Calculated properties

Zn8InGa3Mg4 intermetallic in P-1
functional: PET-OMAD-S (machine-learned potential)
mean atomic volume: 17 Å³ per atom

Sc2Ge2O7 in P21/c
functional: rigid-ion Morse (force field)
mean atomic volume: 12 Å³ per atom

Cs3Rb2AuBiSb in R3m
functional: PET-OMAD-S (machine-learned potential)
mean atomic volume: 42 Å³ per atom

Cd2Si2P3As in C2
functional: HSE06
mean atomic volume: 22 Å³ per atom

La2ZnAs4 (lanthanum zinc arsenide) in P-4m2
functional: r²SCAN
mean atomic volume: 24 Å³ per atom

BaAgO2 (barium silver oxide) in Cmmm
functional: HSEsol
mean atomic volume: 16 Å³ per atom

Ir3Co intermetallic in I4/mmm
functional: PBEsol
mean atomic volume: 13 Å³ per atom

V8Co intermetallic in I4/mmm
functional: MEAM (force field)
mean atomic volume: 13 Å³ per atom

ordered Cd0.4Zn0.6S in Cm
functional: r2SCAN+D3(BJ)
mean atomic volume: 21 Å³ per atom

Sn2BiSbS5 in Cm
functional: r²SCAN
mean atomic volume: 27 Å³ per atom

Ge2Te2S in Cmc21
functional: MACE-MPA-0 (machine-learned potential)
mean atomic volume: 26 Å³ per atom

Mn2FeCo intermetallic in I-4m2
functional: MEAM (force field)
mean atomic volume: 12 Å³ per atom

Sc2IrAgAl4 in Pm
functional: r²SCAN
mean atomic volume: 18 Å³ per atom

ScVO3 in R3c
functional: r²SCAN
mean atomic volume: 11 Å³ per atom

zinc blende Si0.5Ge0.5
functional: PET-OMat-S (machine-learned potential)
mean atomic volume: 22 Å³ per atom

Sc2Se (scandium selenide) in I4/mmm
functional: PBEsol
mean atomic volume: 19 Å³ per atom